Relaxed structures from a DFT study of interstitial O near the interface of amorphous HfO2 on amorphous InGa3Zn2O8

They can include metastable forms and reference structures, such as a clean host or a free molecule. Learned potentials proposed many of the starting structures, and made any amorphous part.

A periodic cell (Ga30Hf40In10O161Zn20, charge -1, net moment 1 μB), relaxed in r2SCAN:
261
Lattice="11 0 0 0 11 0 0 0 25.96" pbc="T T T"
O 5.178 3.483 0.051
Ga 0.763 4.937 0.133
O 0.641 1.431 0.452
Ga 1.7 9.364 0.505
O 4.32 0.047 0.681
O 0.416 8.043 0.712
O 4.382 5.968 0.807
O 10.137 5.903 0.946
O 3.386 8.56 0.921
Zn 4.693 1.924 1.066
O 7.612 10.179 1.082
In 9.816 2.493 1.199
Zn 7.17 0.926 1.633
O 7.097 5.662 1.589
O 1.706 5.508 1.665
Zn 6.906 7.686 1.745
In 9.667 9.863 1.785
O 0.993 10.366 1.935
Zn 5.529 4.456 1.961
Ga 4.428 9.785 2.112
Ga 1.39 1.265 2.19
Ga 0.4 6.805 2.189
O 3.109 2.014 2.276
O 6.212 2.497 2.296
O 8.795 7.876 2.273
Ga 8.803 5.588 2.446
O 9.312 0.87 2.503
O 0.568 3.034 2.487
In 3.362 6.788 2.481
O 8.925 3.729 2.652
Zn 2.506 3.851 2.715
O 5.196 8.056 2.854
O 5.715 10.972 3.029
O 1.611 7.852 3.116
O 4.146 4.858 3.359
O 3.278 10.152 3.511
O 10.474 5.891 3.555
Zn 7.553 2.833 3.677
Ga 1.43 9.643 3.716
Zn 4.061 0.989 3.753
Ga 0.045 4.143 3.914
O 10.254 9.607 3.95
O 1.122 0.723 4.097
O 8.017 6.068 4.186
In 9.018 7.909 4.432
In 10.044 0.779 4.51
Ga 6.717 10.614 4.491
O 1.784 4.346 4.61
Ga 5.429 7.851 4.705
O 3.433 6.9 4.846
O 7.067 8.857 4.767
O 7.991 0.938 4.966
O 10.18 2.974 5.056
O 6.6 3.526 5.156
Ga 3.406 5.039 5.152
O 3.642 1.979 5.294
Ga 7.175 5.186 5.525
O 1.565 9.289 5.588
O 5.833 6.403 5.734
O 5.832 0.235 5.994
In 1.874 1.21 6.022
Ga 2.729 8.019 6.112
Zn 5.032 2.903 6.187
O 4.542 8.671 6.346
O 9.698 7.864 6.418
O 10.772 0.298 6.559
Zn 10.958 9.29 6.668
Ga 7.418 1.096 6.778
Ga 10.422 3.382 6.817
O 4.02 4.525 6.842
Ga 4.719 10.354 7.124
O 7.934 5.181 7.241
O 1.018 2.607 7.329
O 10.525 5.125 7.316
Zn 5.643 7.235 7.417
O 3.007 10.985 7.389
O 6.283 2.31 7.594
O 9.063 2.3 7.584
Ga 9.11 6.599 7.612
O 2.036 7.407 7.706
O 8.282 10.747 7.804
Ga 9.903 0.621 8.209
O 7.394 7.627 8.242
Zn 0.933 5.864 8.269
O 5.753 10.366 8.631
In 7.676 3.603 8.665
O 0.38 9.789 8.651
Ga 4.193 4.661 8.771
O 4.547 6.652 8.897
Ga 7.439 9.4 8.866
Ga 2.176 10.313 8.893
Zn 1.771 2.644 9.013
O 3.764 2.858 9.147
Zn 5.459 1.53 9.195
O 10.2 6.894 9.203
Ga 2.85 7.377 9.443
O 6.005 4.617 9.569
O 2.376 5.447 9.594
O 3.448 9.165 9.575
O 1.942 0.759 9.959
O 9.913 0.994 10.039
Ga 10.72 8.67 10.014
O 7.177 2.044 10.097
O 8.952 9.317 10.132
In 6.336 6.629 10.19
O 8.872 4.153 10.43
O 6.437 8.822 10.498
O 1.339 7.815 10.598
Ga 9.571 5.859 10.676
Ga 4.868 9.877 10.656
O 4.834 0.7 10.79
O 1.163 3.129 10.764
Ga 8.313 0.927 11.018
Zn 0.493 0.427 11.138
In 3.3 1.992 11.204
O 8.163 6.846 11.188
Ga 1.871 4.799 11.414
Zn 7.242 3.47 11.552
O 3.571 4.018 11.692
O 10.995 5.308 11.681
Ga 7.972 8.797 11.695
O 5.1 6.671 11.875
O 0.102 9.59 11.861
In 10.291 3.14 12.022
O 7.716 10.674 12.22
O 4.522 9.348 12.371
O 8.367 2.102 12.502
Ga 4.754 5.053 12.546
Ga 1.161 8.027 12.493
O 10.983 1.28 12.807
O 2.138 6.308 12.813
O 2.804 0.909 12.905
O 6.277 4.139 12.986
Zn 5.714 8.057 13.183
O 1.305 3.7 13.33
O 10.614 7.388 13.397
O 7.62 8.233 13.387
Zn 10.407 10.401 13.477
Zn 3.468 10.206 13.615
O 9.733 4.199 13.808
Hf 0.292 5.506 13.876
Hf 7.452 0.805 14.097
Hf 1.567 1.906 14.1
O 2.129 8.602 14.057
O 4.342 5.238 14.395
Zn 8.96 7.431 14.526
O 5.762 2.035 14.717
Hf 3.221 6.932 14.725
O 8.967 10.672 14.742
O 4.973 7.93 14.972
O 0.605 10.833 15.038
Hf 5.803 4.027 15.061
O 6.162 10.606 15.237
O 8.494 2.13 15.345
O 1.717 5.659 15.365
O 3.05 2.399 15.471
O 3.338 10.544 15.507
O 7.402 5.056 15.606
O 10.136 5.936 15.618
O 0.383 2.244 15.731
Hf 9.208 4.064 15.822
Hf 9.986 0.851 16.118
Hf 4.631 0.959 16.097
O 8.023 7.877 16.15
Hf 1.606 9.475 16.176
Hf 6.232 8.854 16.408
O 2.763 7.687 16.61
O 0.054 8.097 16.694
Hf 1.885 3.008 17.126
O 5.455 4.016 17.056
O 0.026 4.131 17.072
Hf 0.751 6.205 17.089
O 10.25 10.371 17.48
O 5.988 1.236 17.561
O 5.573 7.198 17.578
O 8.514 4.261 17.728
Hf 9.211 8.499 17.728
Hf 6.928 5.615 17.825
O 7.586 9.742 17.844
O 9.563 1.798 17.891
O 3.554 1.889 17.861
O 5.003 9.739 17.851
O 2.228 10.118 17.892
O 2.253 4.833 18.011
O 1.121 1.81 18.515
Hf 3.768 8.104 18.468
O 8.318 6.858 18.669
Hf 5.308 2.843 18.783
Hf 10.154 3.626 18.906
O 10.835 5.789 18.916
O 1.746 7.536 18.989
Hf 6.472 10.965 19.159
Hf 10.112 0.359 19.277
Hf 2.728 0.524 19.32
O 6.244 4.714 19.495
O 10.198 8.493 19.543
O 6.971 2.111 19.722
O 3.913 6.424 19.666
Hf 1.854 5.632 19.927
O 4.672 0.965 19.97
O 3.338 9.434 20.096
O 8.379 10.804 20.132
O 0.857 10.794 20.156
O 0.801 3.915 20.33
O 8.971 4.551 20.253
O 9.993 2.051 20.388
O 4.244 3.464 20.428
Hf 9.524 6.553 20.455
Hf 1.095 8.798 20.509
O 6.136 9.728 20.742
Hf 7.563 3.42 21.139
O 2.389 1.626 21.16
Hf 4.772 5.349 21.238
O 0.481 6.846 21.254
O 8.009 7.686 21.275
Hf 0.579 2.329 21.574
O 2.701 5.6 21.771
Hf 8.062 9.592 21.786
O 10.248 9.592 21.923
Hf 4.233 2.034 22
Hf 4.561 9.089 21.979
O 6.7 4.995 22.052
O 5.252 7.147 22.065
O 2.358 8.469 22.148
O 6.299 2.137 22.391
O 9.23 5.824 22.424
O 4.305 0.033 22.581
O 8.842 2.86 22.648
O 4.31 3.935 22.926
Hf 7.282 6.789 23.039
Hf 1.637 6.829 23.07
O 6.554 9.02 23.14
O 0.52 3.531 23.151
O 0.382 0.981 23.267
O 8.562 10.975 23.477
Hf 9.612 4.403 23.816
Hf 10.657 10.16 23.756
O 8.656 8.287 23.895
Hf 7.508 1.723 23.953
O 0.412 8.278 23.99
O 3.19 1.798 24.09
O 4.138 8.985 24.118
O 3.062 6.392 24.428
O 0.242 5.858 24.469
O 5.734 5.963 24.494
Hf 3.916 10.918 24.612
O 6.156 0.33 24.687
Hf 1.259 2.211 24.702
Hf 4.035 4.532 24.782
O 8.478 5.974 24.76
O 7.914 3.507 24.869
Hf 7.488 9.736 25.017
O 1.874 10.428 24.975
Hf 10.015 7.398 25.22
Hf 4.58 7.466 25.384
O 10.584 3.553 25.519
O 2.222 3.902 25.455
O 9.68 9.645 25.59
Zn 7.024 5.001 25.725
O 6.372 8.249 25.9
O 8.272 1.565 25.954

A periodic cell (Ga30Hf40In10O161Zn20, charge -1, net moment 1 μB), relaxed in r2SCAN:
261
Lattice="11 0 0 0 11 0 0 0 25.96" pbc="T T T"
Ga 0.862 4.889 0.153
O 0.599 1.365 0.408
Ga 1.786 9.377 0.517
O 4.291 10.999 0.685
O 4.508 5.729 0.756
O 0.533 8.05 0.764
O 10.263 5.873 0.946
O 3.441 8.466 0.917
Zn 4.764 1.901 0.996
In 9.71 2.45 1.07
O 7.628 9.897 1.236
Zn 7.249 0.791 1.639
O 1.817 5.512 1.668
O 7.149 5.839 1.725
Zn 7.064 7.94 1.727
In 9.755 9.847 1.796
O 1.063 10.373 1.946
Ga 1.395 1.298 2.131
O 6.208 2.626 2.144
Zn 5.676 4.566 2.144
Ga 4.482 9.776 2.105
O 3.151 2.033 2.189
Ga 0.483 6.793 2.227
O 9.012 7.794 2.321
O 0.584 3.031 2.412
O 9.285 0.863 2.479
Ga 8.894 5.624 2.49
In 3.443 6.766 2.459
O 8.916 3.733 2.563
Zn 2.577 3.847 2.697
O 5.224 8.072 2.848
O 5.778 0.058 2.982
O 1.688 7.857 3.144
O 4.195 4.891 3.396
O 3.354 10.159 3.517
Zn 7.56 2.847 3.598
O 10.581 5.826 3.555
Zn 4.055 1.018 3.7
Ga 1.499 9.661 3.722
Ga 0.12 4.087 3.881
O 10.294 9.648 3.968
O 1.165 0.757 4.075
O 8.168 6.052 4.274
In 10.075 0.799 4.491
In 9.061 7.945 4.466
Ga 6.747 10.649 4.467
O 1.854 4.269 4.593
Ga 5.45 7.878 4.701
O 7.096 8.884 4.702
O 3.453 6.896 4.876
O 8.015 0.969 4.95
O 10.211 2.97 5.035
O 6.604 3.553 5.078
Ga 3.425 5.046 5.172
O 3.685 1.977 5.269
Ga 7.214 5.187 5.53
O 1.604 9.317 5.591
O 5.885 6.428 5.709
O 5.861 0.235 5.976
In 1.901 1.251 6.01
Ga 2.747 8.027 6.12
Zn 5.068 2.913 6.157
O 4.567 8.684 6.341
O 9.723 7.899 6.446
O 10.802 0.329 6.557
Zn 10.994 9.323 6.67
Ga 7.442 1.103 6.767
Ga 10.436 3.398 6.798
O 4.065 4.53 6.844
Ga 4.733 10.373 7.109
O 1.049 2.654 7.311
O 10.526 5.145 7.297
O 7.929 5.187 7.261
O 3.025 0.015 7.388
Zn 5.649 7.223 7.406
O 6.304 2.324 7.57
O 9.084 2.316 7.576
Ga 9.111 6.613 7.611
O 2.034 7.426 7.708
O 8.302 10.755 7.789
Ga 9.919 0.631 8.207
O 7.396 7.641 8.23
Zn 0.924 5.881 8.273
O 5.766 10.396 8.617
In 7.686 3.605 8.669
O 0.385 9.811 8.655
Ga 4.199 4.662 8.774
O 4.544 6.655 8.885
Ga 7.439 9.415 8.857
Ga 2.187 10.334 8.889
Zn 1.762 2.656 9.017
O 3.763 2.864 9.147
Zn 5.455 1.538 9.176
O 10.197 6.9 9.206
Ga 2.848 7.388 9.446
O 6.006 4.619 9.579
O 2.366 5.462 9.593
O 3.453 9.177 9.569
O 1.937 0.773 9.961
O 9.909 1.001 10.039
Ga 10.715 8.688 10.013
O 7.174 2.041 10.079
O 8.942 9.326 10.128
In 6.325 6.639 10.186
O 8.861 4.159 10.435
O 6.425 8.832 10.486
O 1.335 7.833 10.599
Ga 9.557 5.868 10.676
Ga 4.863 9.891 10.664
O 4.829 0.713 10.781
O 1.141 3.142 10.761
Ga 8.306 0.928 11.013
Zn 0.49 0.439 11.147
In 3.296 2.002 11.208
O 8.149 6.856 11.184
Ga 1.848 4.811 11.413
Zn 7.216 3.471 11.54
O 3.545 4.03 11.686
O 10.976 5.317 11.685
Ga 7.955 8.802 11.693
O 5.079 6.686 11.863
O 0.079 9.599 11.859
In 10.271 3.143 12.026
O 7.699 10.677 12.213
O 4.514 9.37 12.378
O 8.341 2.106 12.496
Ga 4.733 5.068 12.535
Ga 1.132 8.034 12.495
O 10.961 1.284 12.814
O 2.109 6.315 12.815
O 2.781 0.926 12.908
O 6.238 4.128 12.97
Zn 5.691 8.062 13.186
O 1.278 3.703 13.338
O 10.584 7.397 13.401
O 7.598 8.237 13.387
Zn 10.364 10.408 13.472
Zn 3.448 10.218 13.621
O 9.704 4.199 13.811
Hf 0.254 5.513 13.877
Hf 7.409 0.816 14.091
Hf 1.546 1.917 14.115
O 2.101 8.613 14.053
O 4.305 5.246 14.379
Zn 8.921 7.434 14.546
O 5.714 2.028 14.718
Hf 3.181 6.933 14.722
O 8.921 10.682 14.74
O 4.929 7.94 14.965
O 0.543 10.822 15.046
Hf 5.753 4.021 15.051
O 6.122 10.615 15.232
O 8.453 2.137 15.343
O 1.668 5.67 15.367
O 3.01 2.41 15.501
O 3.283 10.568 15.507
O 7.351 5.062 15.579
O 10.087 5.944 15.616
O 0.358 2.23 15.749
Hf 9.152 4.077 15.823
Hf 9.937 0.855 16.117
Hf 4.599 0.956 16.128
O 7.963 7.857 16.173
Hf 1.564 9.47 16.167
Hf 6.182 8.874 16.408
O 2.706 7.689 16.603
O 10.995 8.108 16.7
O 5.403 4.007 17.027
O 10.969 4.13 17.078
Hf 0.696 6.209 17.09
Hf 1.83 2.99 17.16
O 10.176 10.392 17.501
O 5.987 1.276 17.57
O 5.5 7.247 17.578
O 8.446 4.294 17.723
Hf 6.867 5.668 17.797
Hf 9.156 8.504 17.752
O 7.528 9.743 17.845
O 4.941 9.81 17.809
O 9.52 1.841 17.892
O 3.515 1.877 17.887
O 2.188 10.085 17.897
O 2.197 4.833 18.008
O 1.054 1.761 18.54
Hf 3.694 8.146 18.46
O 8.252 6.866 18.692
Hf 5.298 2.877 18.787
Hf 10.062 3.663 18.919
O 10.763 5.787 18.917
O 1.673 7.546 18.996
Hf 6.456 10.997 19.157
Hf 10.121 0.431 19.261
Hf 2.725 0.489 19.334
O 6.094 4.805 19.416
O 10.144 8.451 19.549
O 3.847 6.471 19.655
O 6.944 2.147 19.783
Hf 1.808 5.649 19.919
O 4.671 0.964 19.976
O 3.344 9.46 20.092
O 8.384 10.835 20.101
O 0.822 10.788 20.17
O 0.758 3.912 20.302
O 8.874 4.54 20.28
O 4.194 3.449 20.407
O 9.9 2.091 20.471
Hf 9.475 6.519 20.478
Hf 0.99 8.789 20.547
O 6.135 9.724 20.721
O 2.383 1.603 21.132
Hf 4.76 5.324 21.155
Hf 7.612 3.293 21.308
O 0.43 6.803 21.283
O 8.015 7.69 21.293
Hf 0.587 2.33 21.547
O 2.677 5.584 21.737
Hf 8.053 9.628 21.748
Hf 4.546 9.065 21.939
O 10.295 9.477 21.907
Hf 4.231 2.012 21.986
O 6.668 4.943 21.997
O 5.265 7.122 22.03
O 2.358 8.431 22.113
O 6.243 2.132 22.495
O 9.146 5.763 22.476
O 4.31 10.987 22.55
O 4.259 3.959 22.872
O 8.689 2.836 22.958
Hf 7.207 6.779 22.973
O 0.485 3.495 23.141
Hf 1.668 6.792 23.065
O 6.609 8.986 23.133
O 0.406 0.946 23.227
O 8.633 10.71 23.454
Hf 10.657 10.156 23.73
Hf 9.614 4.414 23.907
O 3.171 1.74 24.008
O 8.617 8.074 24.047
O 0.455 8.27 23.999
O 4.146 8.925 24.092
Hf 7.113 2.124 24.412
O 3.111 6.311 24.404
O 0.308 5.835 24.491
O 5.774 5.917 24.463
Hf 3.945 10.886 24.575
O 6.105 0.269 24.739
Hf 1.262 2.17 24.677
Hf 4.132 4.441 24.753
O 8.524 6.139 24.861
Hf 7.529 9.808 25.037
O 1.929 10.414 24.986
O 8.038 3.807 25.166
Hf 10.163 7.416 25.314
O 5.424 2.974 25.39
Hf 4.59 7.428 25.364
O 10.681 3.523 25.524
O 2.322 3.821 25.476
O 9.742 9.606 25.608
O 6.351 8.238 25.83
O 8.24 1.264 25.901
Zn 7.051 5.297 25.859

A periodic cell (Ga30Hf40In10O161Zn20), relaxed in r2SCAN:
261
Lattice="11 0 0 0 11 0 0 0 25.96" pbc="T T T"
Zn 6.889 5.192 0.005
O 6.254 8.4 0.009
Ga 0.883 4.848 0.2
O 0.639 1.347 0.394
Ga 1.838 9.401 0.535
O 4.486 5.811 0.609
O 4.293 0.03 0.669
O 0.581 8.081 0.854
O 3.473 8.492 0.876
Zn 4.837 1.934 1.019
O 10.387 5.846 1.02
In 9.743 2.423 1.075
O 7.718 9.925 1.297
Zn 7.3 0.797 1.684
O 1.899 5.477 1.689
O 7.121 5.73 1.824
Zn 7.064 7.904 1.753
In 9.802 9.825 1.803
O 1.095 10.382 1.956
Ga 1.447 1.298 2.128
Ga 4.523 9.76 2.06
O 3.206 2.03 2.19
O 6.359 2.5 2.209
Ga 0.606 6.752 2.306
O 8.996 7.732 2.283
O 0.637 3.025 2.391
In 3.563 6.714 2.372
O 9.352 0.874 2.507
Ga 8.938 5.638 2.503
O 9.021 3.74 2.59
Zn 2.628 3.823 2.72
Zn 5.982 4.371 2.741
O 5.249 8.048 2.849
O 5.797 10.995 2.974
O 1.825 7.839 3.139
O 4.234 4.877 3.407
O 3.403 10.147 3.49
O 10.643 5.834 3.604
Zn 4.112 0.988 3.685
Zn 7.851 2.676 3.71
Ga 1.587 9.636 3.714
Ga 0.124 4.061 3.862
O 10.318 9.607 3.937
O 1.223 0.751 4.08
O 8.239 6.044 4.291
In 10.148 0.734 4.521
In 9.086 7.937 4.467
Ga 6.771 10.62 4.457
O 1.869 4.218 4.6
Ga 5.446 7.871 4.705
O 7.122 8.862 4.697
O 6.569 3.668 4.821
O 8.053 0.965 4.941
O 3.488 6.874 4.913
O 10.197 2.949 5.023
O 3.755 1.976 5.237
Ga 3.416 5.038 5.179
Ga 7.252 5.203 5.527
O 1.627 9.291 5.577
O 5.93 6.437 5.71
O 5.903 0.217 5.968
In 1.966 1.286 5.997
Zn 5.135 2.943 6.087
Ga 2.767 8.008 6.134
O 4.585 8.684 6.343
O 9.747 7.896 6.448
O 10.845 0.31 6.555
Zn 0.04 9.296 6.687
Ga 7.471 1.058 6.785
Ga 10.459 3.387 6.79
O 4.111 4.515 6.827
Ga 4.755 10.372 7.102
O 7.954 5.161 7.241
O 1.084 2.663 7.291
O 10.538 5.132 7.303
O 3.048 0.021 7.377
Zn 5.663 7.218 7.405
O 6.355 2.355 7.493
O 9.119 2.292 7.572
Ga 9.129 6.607 7.605
O 2.028 7.439 7.72
O 8.346 10.72 7.773
Ga 9.958 0.603 8.21
O 7.413 7.625 8.227
Zn 0.926 5.881 8.289
O 5.805 10.428 8.596
In 7.723 3.594 8.659
O 0.393 9.829 8.659
Ga 4.22 4.656 8.76
O 4.55 6.643 8.873
Ga 7.455 9.402 8.851
Ga 2.207 10.341 8.883
Zn 1.77 2.66 9.012
Zn 5.456 1.558 9.135
O 3.781 2.86 9.132
O 10.204 6.903 9.203
Ga 2.858 7.388 9.451
O 6.028 4.609 9.571
O 2.371 5.463 9.595
O 3.478 9.18 9.551
O 1.948 0.779 9.953
O 9.912 0.997 10.038
O 7.177 2.029 10.036
Ga 10.723 8.697 10.017
O 8.946 9.321 10.128
In 6.325 6.634 10.183
O 8.864 4.162 10.429
O 6.423 8.831 10.468
O 1.346 7.85 10.596
O 1.125 3.144 10.744
Ga 9.553 5.876 10.669
Ga 4.872 9.901 10.664
O 4.843 0.723 10.757
Ga 8.3 0.924 10.997
Zn 0.5 0.457 11.145
In 3.312 1.999 11.203
O 8.143 6.856 11.185
Ga 1.836 4.802 11.409
Zn 7.184 3.469 11.504
O 3.536 4.028 11.677
O 10.971 5.328 11.677
Ga 7.948 8.8 11.688
O 5.057 6.703 11.844
O 0.083 9.614 11.852
In 10.246 3.151 12.008
O 7.687 10.676 12.198
O 4.519 9.395 12.379
O 8.309 2.112 12.473
Ga 4.714 5.084 12.515
Ga 1.127 8.048 12.492
O 10.938 1.298 12.804
O 2.101 6.33 12.816
O 2.765 0.935 12.901
O 6.226 4.146 12.94
Zn 5.675 8.067 13.183
O 1.266 3.722 13.315
O 10.571 7.413 13.389
O 7.581 8.24 13.381
Zn 10.344 10.418 13.456
Zn 3.442 10.23 13.622
O 9.689 4.205 13.8
Hf 0.233 5.527 13.859
Hf 7.383 0.818 14.069
Hf 1.522 1.936 14.094
O 2.09 8.633 14.051
O 4.291 5.259 14.361
Zn 8.895 7.437 14.543
O 5.686 2.037 14.677
Hf 3.159 6.936 14.709
O 8.899 10.693 14.722
Hf 5.742 4.032 15.015
O 4.897 7.96 14.956
O 0.518 10.84 15.039
O 6.098 10.633 15.243
O 8.419 2.149 15.322
O 1.638 5.679 15.359
O 2.978 2.433 15.487
O 3.277 10.588 15.511
O 7.33 5.08 15.562
O 10.052 5.965 15.6
O 0.327 2.252 15.728
Hf 9.126 4.087 15.806
Hf 9.907 0.871 16.095
Hf 4.573 1.003 16.103
Hf 1.542 9.488 16.143
O 7.917 7.871 16.17
Hf 6.141 8.889 16.411
O 2.666 7.696 16.593
O 10.959 8.137 16.684
O 5.38 3.973 16.986
Hf 1.791 3.015 17.138
O 10.929 4.15 17.065
Hf 0.655 6.236 17.066
O 5.442 7.235 17.546
O 10.111 10.413 17.49
O 5.94 1.258 17.58
O 8.41 4.309 17.713
Hf 9.112 8.52 17.739
Hf 6.829 5.682 17.765
O 3.473 1.906 17.876
O 9.485 1.87 17.869
O 7.479 9.741 17.866
O 4.915 9.774 17.874
O 2.146 10.112 17.881
O 2.153 4.853 17.996
Hf 3.646 8.139 18.427
O 1.014 1.789 18.531
O 8.207 6.877 18.688
Hf 5.261 2.884 18.768
Hf 10.015 3.684 18.901
O 10.712 5.806 18.896
O 1.615 7.562 18.981
Hf 10.063 0.461 19.238
Hf 6.394 10.983 19.18
Hf 2.664 0.526 19.311
O 6.019 4.826 19.361
O 10.097 8.464 19.541
O 3.787 6.489 19.638
O 6.898 2.156 19.789
Hf 1.743 5.663 19.894
O 4.618 0.968 19.967
O 3.255 9.475 20.085
O 8.343 10.854 20.103
O 0.759 10.814 20.162
O 0.703 3.927 20.293
O 8.837 4.563 20.292
O 4.158 3.459 20.399
O 9.839 2.116 20.463
Hf 9.431 6.53 20.456
Hf 0.924 8.807 20.524
O 6.105 9.762 20.83
O 2.343 1.632 21.126
Hf 4.687 5.331 21.118
Hf 7.588 3.282 21.304
O 0.362 6.801 21.275
O 8.029 7.733 21.295
Hf 0.54 2.341 21.53
O 2.62 5.584 21.707
Hf 8.059 9.667 21.773
O 6.587 4.937 21.919
Hf 4.375 9.103 21.861
O 10.275 9.47 21.929
Hf 4.197 2.043 21.985
O 5.224 7.193 21.967
O 2.273 8.442 22.109
O 4.261 0.012 22.523
O 6.215 2.155 22.513
O 9.028 5.748 22.568
O 4.228 3.992 22.879
Hf 7.093 6.751 22.864
O 8.667 2.829 22.968
O 0.446 3.504 23.133
Hf 1.616 6.77 23.052
O 0.411 0.957 23.218
O 6.882 8.882 23.314
O 8.675 10.692 23.496
Hf 10.69 10.158 23.741
Hf 9.61 4.396 23.923
O 3.169 1.749 24.01
O 0.397 8.236 24.002
O 4.174 8.965 24.002
O 3.121 6.352 24.32
Hf 7.116 2.17 24.418
O 5.848 5.983 24.437
O 8.383 7.472 24.446
O 0.32 5.817 24.527
Hf 3.937 10.902 24.565
O 6.098 0.302 24.73
Hf 1.26 2.177 24.661
Hf 4.107 4.494 24.774
O 1.919 10.376 24.956
O 8.597 6.182 25.148
Hf 7.512 9.904 25.117
O 8.031 3.843 25.166
Hf 4.624 7.478 25.299
O 5.447 3.05 25.423
O 10.683 3.508 25.537
O 2.324 3.824 25.465
Hf 10.265 7.404 25.452
O 9.715 9.521 25.566
O 8.255 1.237 25.871
